Computed values

Task: estimate the MACE-MPA-0 (machine-learned potential) result for cubic FeH₆Rb₃ (Fm3̄m).
Answer: isotropic shear modulus μ (Hill approximation) 14.62 GPa, aggregate Young's modulus Y (VRH) 36.82 GPa, elastic stiffness constant C11 46.27 GPa, elastic stiffness constant C12 15.14 GPa, elastic stiffness constant C44 14.01 GPa and Poisson's ratio νH in the Hill approximation 0.260

Q: What does r2SCAN give for Ti4FeCo3 (I4/mmm) (I4/mmm order with 50% unlike pairs)?
A: The calculated band-gap energy is 0.00 eV.

Q: What does rev-vdW-DF2 give for orthorhombic CNNaO (Cmcm) (at 8 GPa)?
A: The average volume per atom is 11.7 A^3/atom.

Q: What does optPBE-vdW give for VCo4Ga3 (Cmcm) (at 5 GPa)?
A: The magnetization M is 0.25 μB/atom.

Q: What does r2SCAN give for AuSnSb (C2)?
A: The average volume per atom is 28.8 A^3/atom.

Q: What does r2SCAN give for monoclinic As₃PbZn₂ (Cm)?
A: The ΔEf is -0.10 eV atom⁻¹.

Q: What does PBEsol give for tetragonal Al₂Ga₂Sc (I4/mmm) (remark: doubtful: two programs disagree under PBEsol)?
A: The mean density of states in a window of roughly ±0.2 eV centred on EF is 0.461 states/eV per atom.

Task: estimate the MS-B86bl result for cubic SnTi₃ (Pm3̄m) (+1.2% biaxial strain in the (110) plane).
Answer: average volume per atom 18.3 A^3/atom